| Compound | Symmetry | System | Functional | Remark | Result | measured |
|---|---|---|---|---|---|---|
| WCo | P-6m2, #187 | - | EAM (force field) | - | atomic volume 14.4 A^3/atom | - |
| orthorhombic tridymite (SiO2) | C2221 | (110) surface, 13.1 Å film | GGA-PBE | - | conduction band minimum below the vacuum level 4.71 eV | SiO2 (phase not stated): electron affinity 0.9 eV |
| cubic double perovskite Ba2YRuO6 | - | Ca dopant on an Y site (Ca(Y)), 1 in 4 | SevenNet-0 (machine-learned potential) | - | substitution energy E_sub 2.25 eV | - |
| NaLiCdSiO4 | Pmm2 | - | GGA-PBEsol | - | average distance between Na and its 4 nearest neighbours 2.264 angstrom | - |
| beta-Ag2Te | P21/c, #14 | (001) facet, 3.9 Å film | RPBE | doubtful: the gap is so narrow that the bands may be crossed or inverted | computed Eg^dir 0.139 eV | - |
| InAlAsP | P3m1, #156 | neutral P self-interstitial (P(i)), 36-atom cell, from the pure elements | GGA-PBE | - | E_f 2.47 eV | - |
| InGaAl2Sb4 | Cm, #8 | - | PBE+D3 | doubtful: it includes the strain energy of another functional's geometry | formation energy -0.15 eV per atom | - |
| GaAl6SiAs8 | P1, #1 | close pair | PET-OMAD-S+D3(BJ) (machine-learned potential) | - | pairwise interaction energy ΔE_int (positive = repulsive) 0.487 eV | - |
| TlAs | - | (110) film, about 9 Å thick | GGA-PBE | - | computed Eg^dir 0.283 eV | - |
| Nb2CP MAX phase | - | neutral Nb vacancy (V(Nb)), 32-atom cell | optB88-vdW | - | density of states within about 0.4 eV of the Fermi energy 0.282 states/eV per atom | - |
| In3Al3P3Sb2As | P31m, #157 | - | PET-OMat-S (machine-learned potential) | - | formation energy -0.21 eV per atom | - |
| WSSe | C2/m, #12 | 2D slab, 1 layer | PET-MAD-S 1.6+D3(BJ) (machine-learned potential) | - | cleaving energy 0.45 J/m² | - |
| Hg2STe | R3m, #160 | (11-20) facet, 4.4 Å film | GGA-PBE | - | ionisation energy 5.21 eV | - |
| IrPd2NiGe2 | P-4m2, #115 | - | LDA | - | density of states within about 0.4 eV of the Fermi energy 0.406 states/eV per atom | - |
| CaSn3Te4 | Pm-3m | - | PET-MAD-S 1.6 (machine-learned potential) | - | formation energy -0.69 eV per atom | - |
| HfZrSi2O8 | I-4m2 | neutral Si vacancy (site 1 of 2), 36-atom cell | GGA-PBE | - | mean radial displacement of the defect's first coordination shell (positive outward) 0.075 angstrom; displacement d_max of the most displaced host atom 0.102 angstrom | - |
| cubic InP | F-43m, #216 | (110) facet, 8.4 Å film | MACE-MPA-0+D3(BJ) (machine-learned potential) | - | surface energy σ 0.76 J/m² | surface energy 0.86 J/m² (single crystal, (110) face, indentation bend fracture) |
| AuCu3-type ScIn3 | - | (111) facet, 5.1 Å film | r²SCAN | - | work function Φ 3.84 eV | - |
| Bi3SbS2Te4 | Cm, #8 | - | rev-vdW-DF2 | - | atomic volume 31.2 A^3/atom | - |
| Pb2SiGeO8 | Pm | - | PW91 | doubtful: it includes the strain energy of another functional's geometry | energy of mixing ΔE_mix (reference states: PbSiO4 and PbGeO4, both in space group Pmn21) 2.375 meV/atom | - |
| FeCoNi | Imm2, #44 | (100) facet, 4.8 Å film | LDA | doubtful | density of states within about 0.2 eV of the Fermi energy 1.303 states/eV per atom; spin polarisation of the electronic states near the Fermi level -58.52 % | - |
| SnGeTe2 | Cm, #8 | (010) facet, 4.3 Å film | rev-vdW-DF2 | doubtful: it includes the strain energy of another functional's geometry | surface energy σ 0.30 J/m² | - |
| beta-Hg | I4/mmm, #139 | (001) facet, 13.3 Å film | LDA | - | density of states within about 0.2 eV of the Fermi energy 0.241 states/eV per atom | - |
| Sc3Al2N5 | Immm, #71 | - | LDA | - | formation energy -1.91 eV per atom | - |
| K2BrCl | P4/mmm, #123 | neutral Br vacancy (V(Br)), 32-atom cell | GGA-PBE | - | net spin magnetic moment per cell 0.999 Bohr magnetons; largest single-site spin moment (m_max) 0.119 Bohr magnetons | - |
| GeS2 | C2/m, #12 | Bi dopant on a Ge site (Bi(Ge)), 1 in 12 | LDA | - | net spin magnetic moment per cell 0.989 Bohr magnetons; largest single-site spin moment (m_max) 0.221 Bohr magnetons | - |
| SnSTe | P3m1, #156 | 2D slab, 1 layer | PBE+D3(BJ) | - | mean distance to the closest neighbouring atom 2.729 angstrom; thickness between the outermost atoms 3.334 angstrom; length of lattice vector a 3.833 angstrom | - |
| K3NbO8 | I-42m, #121 | neutral K vacancy (V(K)) (12-fold site), 24-atom cell | HSEsol | - | computed largest energy gap near the Fermi level 3.726 eV; computed electronic gap between occupied and empty levels 0.000 eV; net spin magnetic moment per cell 1 Bohr magnetons; largest single-site spin moment (m_max) 0.128 Bohr magnetons | - |
| Li2ClF | P4/mmm, #123 | (110) facet, 7.2 Å film | PBEsol+D3(BJ) | doubtful: the cells may differ in a second way, such as a distortion that only some of them made, so their differences needn't come from the stated change | surface energy σ 0.24 J/m² | - |
| L12 PtNi3 | Pm-3m | (111) surface, 6.3 Å film | r²SCAN | - | computed Eg 0.00 eV | - |
| ScAlN2 | R3m, #160 | - | vdW-DF-cx | - | computed Eg 2.99 eV | - |
| Co3Ir | Pm-3m, #221 | - | GGA-PBE | - | net spin moment 1.33 Bohr magnetons per atom | - |